DFT results

monoclinic IrSnSe4 [C2/m], +1.6% (100) biaxial strain by r2SCAN+D3(BJ) (remark: without LO-TO splitting) => maximum zone-center phonon frequency (no LO-TO splitting) 213 cm^-1
trigonal W2Si [P-3m1] by PBEsol => volume per atom 14.7 Å^3/atom